Simulation summary

Crystal & Case & Theory & Remark & Result \\
\hline
amorphous Si40O40N18C10H14 cell representing SiOCN with 11 at.% H & reaction Si-C + HF → Si-F + H-C of one molecule with one Si-C bond, at one 1.84 Å bond picked for a low transition state, with the attacked Si bonded to 2 O, 1 N and 1 C, and the leaving C to 4 Si at angles of 96°, 103° and 119° to the bond & r²SCAN+rVV10 & the glass is a bond-switching model & ΔZPE of the pre-reaction complex (vs. free molecule + bare glass) 0.07 eV; ZPE correction to ΔE_rxn (relative to the separated gas molecule and glass) 0.13 eV \\
hydrogenated a-SiCN containing 39 atom % H (Si36N22C28H54 supercell) & reaction Si-N + NH3 → Si-NH2 + H-N of one molecule with one Si-N bond, one site chosen for a low TS, d(Si–N) = 1.77 Å, neighbors: 2 N + 2 C (attacked Si), 1 H + 2 Si (leaving N), angles to the bond at N = 116°, 118° & r²SCAN+rVV10 & the glass is a bond-switching model & ΔZPE of the pre-reaction complex (vs. free molecule + bare glass) 0.04 eV; change in zero-point energy from the isolated gas molecule and empty glass to the transition state 0.01 eV; ZPE correction to ΔE_rxn (relative to the separated gas molecule and glass) 0.13 eV \\
glassy Na2Si2O5 & reaction Si-O + H2O → Si-OH + H-O of one molecule with one Si-O bond, attack on Si in one SiO4 unit, breaking a representative 1.58 Å bond to O with 1 Si and 3 Na neighbors at 92°, 108° and 132° to that bond & r²SCAN+rVV10 & a learned potential made the glass; other bonds change too & ΔZPE of the pre-reaction complex (vs. free molecule + bare glass) 0.07 eV \\
amorphous SiOₓ with x = 1.5 (modelled as Si44O66) & reaction Si-Si + HF → Si-F + H-Si of one molecule with one Si-Si bond, at one 2.32 Å bond picked as typical, with the attacked Si bonded to 3 O and 1 Si, and the leaving Si to 2 O and 2 Si at angles of 97°, 109° and 130° to the bond & r²SCAN+rVV10 & the glass is a bond-switching model & ΔZPE of the pre-reaction complex (vs. free molecule + bare glass) 0.08 eV; ZPE correction to ΔE_rxn (relative to the separated gas molecule and glass) 0.09 eV \\